{"compound": "w-BN", "system": "(112̄0) surface, 8.9 Å film", "method": "r2SCAN", "remark": "doubtful: it includes the strain energy of another functional's geometry", "surface energy [J/m^2]": 2.40}
{"compound": "TiN", "system": "(001) surface, 12.7 Å film", "method": "PBEsol", "remark": "doubtful: it includes the strain energy of another functional's geometry", "surface energy [J/m^2]": 1.51}
{"compound": "ordered Hf₀.₅Ti₀.₅O₂", "space_group": "Pmc2₁", "system": "(110) surface, 7.1 Å film", "method": "LDA+U", "remark": "doubtful: it includes the strain energy of another functional's geometry", "surface energy [J/m^2]": 0.67}
{"compound": "NiCu2", "space_group": "I4/mmm", "system": "(001) surface, 5.3 Å film", "method": "SevenNet-l3i5 (machine-learned potential)", "surface energy [J/m^2]": 1.46}
{"compound": "B1 NaH", "system": "(110) surface, 6.8 Å film", "method": "revPBE", "surface energy [J/m^2]": 0.38}
{"compound": "WC-type VN", "system": "(112̄0) surface, 6.9 Å film", "method": "RPBE", "remark": "doubtful: it includes the strain energy of another functional's geometry", "surface energy [J/m^2]": 2.98}
{"compound": "LiRh₂As", "space_group": "Fm3̄m", "system": "(110) surface, 8.3 Å film", "method": "BLYP", "surface energy [J/m^2]": 0.68}
{"compound": "LaSi2NbO8", "space_group": "I-4m2", "system": "(100) surface, 10.3 Å film", "method": "MACE-MPA-0 (machine-learned potential)", "surface energy [J/m^2]": 0.39}